Simulation summary

Compound  Space group  Theory  Centre of the most intense infrared absorption band [cm^-1]  Band strength A of the most intense IR absorption [km/mol]  ΣI_IR [km/mol]  Frequency of the highest polar LO mode [cm^-1]
monoclinic vanadium selenide VSe4  C2/c  r²SCAN+rVV10 and HSE06  292  109  145  345
triclinic calcium pyrovanadate  P-1  r²SCAN  770  1354  9785  992
PO2F  P212121  r²SCAN+rVV10 and r²SCAN  971  516  2323  1428
scheelite-type barium molybdate  -  r²SCAN  814  2200  3896  912
rhombohedral scandium indium oxide ScInO3  R-3  r²SCAN  409  1860  4629  672
monoclinic strontium titanium oxide Sr2Ti3O8  C2/m  r²SCAN  186  3021  16533  744
monoclinic rubidium thallium chloride Rb3TlCl6  P2_1/c  r²SCAN+rVV10 and r²SCAN  240  117  1028  271
EuTaO4  C2/c  r²SCAN and HSE06  525  1485  6560  831
CaLaFeTaO6  Pc  r²SCAN+U and HSE06  333  1229  10201  765
NiGaCrO4  P4122  r²SCAN+U and HSE06  449  1046  4382  743
monoclinic SrMo3O6(PO4)2  P2_1/m  r²SCAN+U and HSE06  977  3218  20841  1219
rhombohedral yttrium bismuth oxide Y3BiO6  R-3  r²SCAN  247  2730  9498  595